DFT results

Within DFT (r2SCAN), HfMo3Se2Te6 (P3m1) is found to have a density of states within about 0.4 eV of the Fermi level of 0.218 states/eV per atom. Within DFT (LDA), CoIrO8Sb2 (P-1) is found to have a density of states within about 0.4 eV of the Fermi level of 0.502 states/eV per atom. Within LAK, F2Ra2Te (I4/mmm) is found to have a theoretical smallest direct gap of 2.892 eV. Po2Rb3Se2Ta (Fmm2) was studied in hybrid DFT (HSE06), where its theoretical band gap equals 2.15 eV. A neutral Nb vacancy defect in N2Nb3 (R-3c) (40-atom cell) was studied in OFR2, where its density of states within about 0.4 eV of the Fermi level equals 0.392 states/eV per atom. Cu7Nb6 (R-3m) was studied in hybrid DFT (HSE06), where its density of states within about 0.4 eV of the Fermi level equals 0.804 states/eV per atom. Within PET-OMat-S (machine-learned potential), the (101) surface of TiNb2Ru3 (P4/mmm) (11.6 Å film) is found to have a surface energy of 2.37 J/m2. Within DFT-PBEsol, a Pt substitutional on P in chalcopyrite-type CuN2P (10% Pt) (remark: doubtful: the moment doesn't fit the electron count, so bands are partly filled on this k-mesh) is found to have a net spin moment of the cell of 0.510 μB and a largest spin moment on one atom of 0.070 μB.